Simulation summary

| crystal | symmetry | theory | remark | result |
|---|---|---|---|---|
| LuInSi2O7 | C2 | PET-OMAD-S (machine-learned potential) | - | polycrystalline shear modulus in the Voigt-Reuss-Hill approximation 58.28 GPa; VRH Young's modulus 153.8 GPa; maximum zone-centre vibrational frequency of the computational cell 1087 cm⁻¹; Poisson's ratio (Hill) 0.320; polycrystalline P-wave velocity 6.273 km s⁻¹; polycrystalline shear wave velocity 3.229 km s⁻¹ |
| ordered Hg0.2Cd0.8S0.4Te0.6 | R3m | Stillinger-Weber (force field) | - | polycrystalline shear modulus in the Voigt-Reuss-Hill approximation 23.01 GPa; VRH Young's modulus 59.44 GPa; stiffness matrix element C11 77.99 GPa; stiffness matrix element C12 31.38 GPa; stiffness matrix element C13 30.55 GPa; stiffness matrix element C33 88.06 GPa |
| YInGaAlN4 | Pm | HISS | - | polycrystalline shear modulus in the Voigt-Reuss-Hill approximation 64.97 GPa; VRH Young's modulus 171.8 GPa; maximum zone-centre vibrational frequency of the computational cell 753.4 cm⁻¹; ΔE_mix vs. Pmm2 YGa2AlN4 and Pmm2 YIn2AlN4 2.014 meV atom⁻¹; Poisson's ratio (Hill) 0.322; polycrystalline P-wave velocity 6.653 km s⁻¹ |
| ZnCN2 (zinc cyanamide) | R-3m | PET-OMat-S (machine-learned potential) | - | polycrystalline shear modulus in the Voigt-Reuss-Hill approximation 31.57 GPa; VRH Young's modulus 85.70 GPa; stiffness matrix element C11 126.2 GPa; stiffness matrix element C12 54.20 GPa; stiffness matrix element C13 70.67 GPa; stiffness matrix element C33 359.3 GPa |
| BeZnTe2 | Cm | PET-OMat-S (machine-learned potential) | - | polycrystalline shear modulus in the Voigt-Reuss-Hill approximation 29.14 GPa; VRH Young's modulus 73.00 GPa; Poisson's ratio (Hill) 0.253; polycrystalline P-wave velocity 4.087 km s⁻¹; polycrystalline shear wave velocity 2.351 km s⁻¹; Debye temperature (elastic) 262.5 K |
| InB3N4 | P-43m | PET-OMat-S (machine-learned potential) | - | polycrystalline shear modulus in the Voigt-Reuss-Hill approximation 119.6 GPa; VRH Young's modulus 310.1 GPa; stiffness matrix element C11 410.1 GPa; stiffness matrix element C12 176.0 GPa; stiffness matrix element C44 121.3 GPa; Poisson's ratio (Hill) 0.297 |
| MgHg2Cl6 | C2/m | rVV10 | - | polycrystalline shear modulus in the Voigt-Reuss-Hill approximation 7.59 GPa; VRH Young's modulus 20.59 GPa; Poisson's ratio (Hill) 0.357 |
| Rb3NaAuICl2 | Pm | MACE-MPA-0+D3(BJ) (machine-learned potential) | - | polycrystalline shear modulus in the Voigt-Reuss-Hill approximation 6.76 GPa; VRH Young's modulus 17.89 GPa; Poisson's ratio (Hill) 0.322; polycrystalline P-wave velocity 2.582 km s⁻¹; polycrystalline shear wave velocity 1.322 km s⁻¹; Debye temperature (elastic) 133.3 K |
| Co4Al3Ge | P4/mmm | PET-OMat-S (machine-learned potential) | - | polycrystalline shear modulus in the Voigt-Reuss-Hill approximation 71.35 GPa; VRH Young's modulus 187.5 GPa; stiffness matrix element C11 221.6 GPa; stiffness matrix element C12 145.7 GPa; stiffness matrix element C13 138.2 GPa; stiffness matrix element C33 225.4 GPa |
| VIn3O4Cl4 | Fmm2 | MACE-MPA-0+D3(BJ) (machine-learned potential) | - | polycrystalline shear modulus in the Voigt-Reuss-Hill approximation 18.52 GPa; VRH Young's modulus 44.39 GPa; Poisson's ratio (Hill) 0.198 |
| CsRb3S2 | P-4m2 | PET-OMat-S (machine-learned potential) | - | polycrystalline shear modulus in the Voigt-Reuss-Hill approximation 6.83 GPa; VRH Young's modulus 17.77 GPa; stiffness matrix element C11 23.56 GPa; stiffness matrix element C12 12.80 GPa; stiffness matrix element C13 8.03 GPa; stiffness matrix element C33 28.55 GPa |
| In3Al3P5As | Cm | PET-OMat-S (machine-learned potential) | - | polycrystalline shear modulus in the Voigt-Reuss-Hill approximation 36.57 GPa; VRH Young's modulus 92.86 GPa; Poisson's ratio (Hill) 0.270; empirically predicted hardness HV 5.522 GPa; polycrystalline P-wave velocity 5.529 km s⁻¹; polycrystalline shear wave velocity 3.105 km s⁻¹ |
| ordered In0.5Ga0.5S0.25Se0.75 | Cm | rVV10 | - | polycrystalline shear modulus in the Voigt-Reuss-Hill approximation 15.90 GPa; VRH Young's modulus 40.50 GPa; Poisson's ratio (Hill) 0.274 |
| SrLaPS | R3m | SevenNet-0 (machine-learned potential) | - | polycrystalline shear modulus in the Voigt-Reuss-Hill approximation 27.07 GPa; VRH Young's modulus 70.02 GPa; stiffness matrix element C11 91.60 GPa; stiffness matrix element C12 38.36 GPa; stiffness matrix element C13 40.42 GPa; stiffness matrix element C33 86.10 GPa |
| TaNbNi | Ima2 | MACE-MPA-0 (machine-learned potential) | - | polycrystalline shear modulus in the Voigt-Reuss-Hill approximation 54.50 GPa; VRH Young's modulus 150.7 GPa; maximum zone-centre vibrational frequency of the computational cell 243.0 cm⁻¹; ΔE_mix vs. I4/mcm Ta2Ni and I4/mcm Nb2Ni -2.518 meV atom⁻¹; Poisson's ratio (Hill) 0.383; polycrystalline P-wave velocity 4.971 km s⁻¹ |
| CsRbPdCl4 | Pmmm | SevenNet-l3i5 (machine-learned potential) | - | polycrystalline shear modulus in the Voigt-Reuss-Hill approximation 5.40 GPa; VRH Young's modulus 13.81 GPa; Poisson's ratio (Hill) 0.278; polycrystalline P-wave velocity 2.420 km s⁻¹; polycrystalline shear wave velocity 1.343 km s⁻¹; Debye temperature (elastic) 133.7 K |
| ordered Mg0.5Hg0.5Te | C2/m | DFT-PBEsol | - | polycrystalline shear modulus in the Voigt-Reuss-Hill approximation 10.79 GPa; VRH Young's modulus 27.78 GPa; Poisson's ratio (Hill) 0.288; polycrystalline P-wave velocity 2.285 km s⁻¹; polycrystalline shear wave velocity 1.248 km s⁻¹; Debye temperature (elastic) 135.2 K |
| Co2Al3 | P-3m1 | MACE-MPA-0 (machine-learned potential) | - | polycrystalline shear modulus in the Voigt-Reuss-Hill approximation 77.71 GPa; VRH Young's modulus 195.8 GPa; stiffness matrix element C11 226.1 GPa; stiffness matrix element C12 87.75 GPa; stiffness matrix element C13 77.52 GPa; stiffness matrix element C33 290.1 GPa |
| AgAl4Si | R-3m | PET-OMat-S (machine-learned potential) | - | polycrystalline shear modulus in the Voigt-Reuss-Hill approximation 24.45 GPa; VRH Young's modulus 65.99 GPa; stiffness matrix element C11 111.2 GPa; stiffness matrix element C12 63.49 GPa; stiffness matrix element C13 43.30 GPa; stiffness matrix element C33 136.2 GPa |
| Ti3VW2Rh3Ga3 | Imm2 | MACE-MPA-0 (machine-learned potential) | not the ground state | polycrystalline shear modulus in the Voigt-Reuss-Hill approximation 82.70 GPa; VRH Young's modulus 219.9 GPa; maximum zone-centre vibrational frequency of the computational cell 270.1 cm⁻¹; ΔE_mix vs. F-43m TiVRhGa and F-43m TiWRhGa -2.369 meV atom⁻¹; Poisson's ratio (Hill) 0.330; polycrystalline P-wave velocity 5.643 km s⁻¹ |
| ordered LiInTe0.5Se1.5 | C2 | MACE-MPA-0 (machine-learned potential) | - | polycrystalline shear modulus in the Voigt-Reuss-Hill approximation 14.34 GPa; VRH Young's modulus 36.77 GPa; Poisson's ratio (Hill) 0.282; polycrystalline P-wave velocity 3.265 km s⁻¹; polycrystalline shear wave velocity 1.799 km s⁻¹; Debye temperature (elastic) 195.4 K |
| Ba2SrIn2P4 | C2/m | PET-MAD-S 1.6 (machine-learned potential) | - | polycrystalline shear modulus in the Voigt-Reuss-Hill approximation 24.93 GPa; VRH Young's modulus 62.77 GPa; maximum zone-centre vibrational frequency of the computational cell 315.0 cm⁻¹; Poisson's ratio (Hill) 0.259; polycrystalline P-wave velocity 4.047 km s⁻¹; polycrystalline shear wave velocity 2.309 km s⁻¹ |
| Rb2NaInF6 | I4/m | DFT-PBEsol | - | polycrystalline shear modulus in the Voigt-Reuss-Hill approximation 18.75 GPa; VRH Young's modulus 48.59 GPa; stiffness matrix element C11 66.80 GPa; stiffness matrix element C12 28.22 GPa; stiffness matrix element C13 24.41 GPa |
| Cd2La2CuAgP4 | Cm | DFT-PBEsol | - | polycrystalline shear modulus in the Voigt-Reuss-Hill approximation 35.41 GPa; VRH Young's modulus 92.45 GPa; Poisson's ratio (Hill) 0.305; polycrystalline P-wave velocity 4.480 km s⁻¹; polycrystalline shear wave velocity 2.372 km s⁻¹ |